crystal & case & theory & remark & dissociation energy at 0 K [eV] \\
\hline
the gas-phase dissociation AlMe2(NC4H8)⁺ → AlMe2 + NC4H8⁺ (rearranged) & ligand: pyrrolidino & ωB97M-V//ωB97X-D3(BJ) & not checked against measurements & 1.88 \\